Calculated properties

formula	case	method	remark	change in formation energy per unit tensile biaxial strain in the (001) plane for charge state +1 with the Fermi level at the valence band maximum [meV/%]	dE_f/dε (uniaxial stress ∥ [100], tensile ε > 0, q = +1, E_F = E_VBM) [meV/%]
monoclinic Ga2O3	Fe_Ga-Be_Ga pair, lowest formation energy configuration for each q	HSE	the supercell may bias an open shell's anisotropy; not checked against measurements	248	65